Simulation summary

crystal	symmetry	case	method	ionization potential (IP) [eV]
ordered Ge₀.₅Si₀.₅O₂	I4₁md, tetragonal	(110) slab, slab thickness = 6.5 Å	PBE0@PBE	10.24